## CoAu3Cu2Sn6 [C2/m], (1 0 0) surface, film thickness 19.4 Å
HISS results
calculated band gap: 0.00 eV